{"formula": "monoclinic Ti3Ga7", "sg": "C2/m", "xc": "r²SCAN", "remark": "metallic, and in good metals electrons carry most of the heat", "bulk over shear modulus": 1.70, "longitudinal sound speed [km/s]": 5.46, "transverse sound speed [km/s]": 3.13, "mean sound speed [km/s]": 3.48, "Debye temperature [K]": 416, "minimum lattice thermal conductivity [W/(m K)]": 1.1}
{"formula": "Nb5Pd4Pt", "sg": "P4/mmm", "xc": "r²SCAN", "remark": "metallic, and in good metals electrons carry most of the heat", "bulk over shear modulus": 2.54, "longitudinal sound speed [km/s]": 5.38, "transverse sound speed [km/s]": 2.74, "mean sound speed [km/s]": 3.07, "Debye temperature [K]": 361, "minimum lattice thermal conductivity [W/(m K)]": 0.95}
{"formula": "rhombohedral Y4Ag2GaAl", "sg": "R-3m", "xc": "r²SCAN", "remark": "metallic, and in good metals electrons carry most of the heat", "bulk over shear modulus": 2.09, "longitudinal sound speed [km/s]": 4.47, "transverse sound speed [km/s]": 2.42, "mean sound speed [km/s]": 2.70, "Debye temperature [K]": 279, "minimum lattice thermal conductivity [W/(m K)]": 0.63}
{"formula": "cubic Ba2HfZrO6", "sg": "Fm-3m", "xc": "r²SCAN", "bulk over shear modulus": 1.60, "longitudinal sound speed [km/s]": 6.52, "transverse sound speed [km/s]": 3.81, "mean sound speed [km/s]": 4.22, "Debye temperature [K]": 513, "minimum lattice thermal conductivity [W/(m K)]": 1.3}